First-principles data

BaAuZn<sub>2</sub>Ga (I4mm), Hf<sub>Ba</sub>, 1/5 substitution / DFT-PBEsol (remark: doubtful: the result may have an error that comes from the set-up or the analysis) / average distance from the dopant site to its 18 nearest neighbors: 3.429 Å
RbNa<sub>2</sub>Au<sub>3</sub>Bi<sub>2</sub> (R-3m), Ba<sub>Rb</sub>, 1/4 substitution / DFT-r2SCAN (remark: doubtful: the k-mesh, or the interpolation on it, may be too coarse) / average distance from the dopant site to its 18 nearest neighbors: 3.969 Å / ΔV/V (per-atom volumes): -3.255 %